{"compound": "cubic Au1 Nb6 Ni1", "space_group": "Pm-3", "system": "V_Au⁰ defect, supercell of 32 atoms", "method": "AM05", "density of states within about 0.4 eV of the Fermi level [states/eV per atom]": 1.174}